{"compound": "triclinic CdBiSb", "space_group": "P1", "method": "r²SCAN+rVV10", "average QTAIM charge of Cd [e]": 0.25, "average QTAIM charge of Bi [e]": 0.02, "average QTAIM charge of Sb [e]": -0.27}
{"compound": "monoclinic La6SbSe2S3", "space_group": "C2/m", "method": "r²SCAN+rVV10", "average QTAIM charge of La [e]": 1.56, "average QTAIM charge of Sb [e]": -1.65, "average QTAIM charge of Se [e]": -1.46, "average QTAIM charge of S [e]": -1.60}
{"compound": "tetragonal BaMgIrAl2", "space_group": "P4/mmm", "method": "DFT (r2SCAN)", "average QTAIM charge of Ba [e]": 0.96, "average QTAIM charge of Mg [e]": 1.39, "average QTAIM charge of Ir [e]": -4.97, "average QTAIM charge of Al [e]": 1.31}
{"compound": "FrAg(NO3)2", "space_group": "C2/m", "method": "DFT (r2SCAN)", "average QTAIM charge of Fr [e]": 0.95, "average QTAIM charge of Ag [e]": 0.74, "average QTAIM charge of N [e]": 0.89, "average QTAIM charge of O [e]": -0.58}
{"compound": "orthorhombic CeNp3O8", "space_group": "Cmmm", "method": "r²SCAN+U", "average QTAIM charge of Ce [e]": 2.42, "average QTAIM charge of Np [e]": 2.57, "average QTAIM charge of O [e]": -1.27}
{"compound": "orthorhombic Cs2Te2", "space_group": "Pbam", "method": "r²SCAN+rVV10", "average QTAIM charge of Cs [e]": 0.75, "average QTAIM charge of Te [e]": -0.75}
{"compound": "tetragonal FrY(BH4)4", "space_group": "I41/a", "method": "DFT (r2SCAN)", "average QTAIM charge of Fr [e]": 0.92, "average QTAIM charge of Y [e]": 2.10, "average QTAIM charge of B [e]": 1.77, "average QTAIM charge of H [e]": -0.63}
{"compound": "bonaccordite (Ni2FeO2(BO3))", "method": "r²SCAN+U", "average QTAIM charge of Ni [e]": 1.35, "average QTAIM charge of Fe [e]": 1.93, "average QTAIM charge of B [e]": 2.41, "average QTAIM charge of O [e]": -1.41}
{"compound": "triclinic C10H14MnN8O2", "space_group": "P-1", "method": "r²SCAN+rVV10", "average QTAIM charge of Mn [e]": 1.61, "average QTAIM charge of C [e]": 1.14, "average QTAIM charge of O [e]": -1.27, "average QTAIM charge of N [e]": -1.43, "average QTAIM charge of H [e]": 0.07}
{"compound": "monoclinic Sr3Ni2In3", "space_group": "C2/m", "method": "DFT (r2SCAN)", "average QTAIM charge of Sr [e]": 1.30, "average QTAIM charge of Ni [e]": -0.74, "average QTAIM charge of In [e]": -0.81}
{"compound": "tetragonal HfPd2Cu", "space_group": "P4/mmm", "method": "DFT (r2SCAN)", "average QTAIM charge of Hf [e]": 1.78, "average QTAIM charge of Pd [e]": -0.89, "average QTAIM charge of Cu [e]": -0.01}
{"compound": "triclinic C3H11NO7P2Zn", "space_group": "P-1", "method": "r²SCAN+rVV10", "average QTAIM charge of N [e]": -1.08, "average QTAIM charge of H [e]": 0.29, "average QTAIM charge of Zn [e]": 1.41, "average QTAIM charge of C [e]": -0.17, "average QTAIM charge of P [e]": 3.69, "average QTAIM charge of O [e]": -1.48}
{"compound": "cubic Al", "space_group": "Fm-3m", "method": "DFT (r2SCAN)", "average QTAIM charge of Al [e]": 0.00}
{"compound": "tetragonal HfTiAg", "space_group": "P4/nmm", "method": "DFT (r2SCAN)", "average QTAIM charge of Hf [e]": 0.47, "average QTAIM charge of Ti [e]": 0.42, "average QTAIM charge of Ag [e]": -0.89}
{"compound": "orthorhombic Mn3Ni2RhAs3", "space_group": "Amm2", "method": "DFT (r2SCAN)", "average QTAIM charge of Mn [e]": 0.93, "average QTAIM charge of Ni [e]": -0.04, "average QTAIM charge of Rh [e]": -0.50, "average QTAIM charge of As [e]": -0.74}
{"compound": "triclinic FeO(O2)(SO4)", "space_group": "P-1", "method": "r²SCAN+rVV10", "average QTAIM charge of Fe [e]": 1.93, "average QTAIM charge of S [e]": 4.04, "average QTAIM charge of O [e]": -0.85}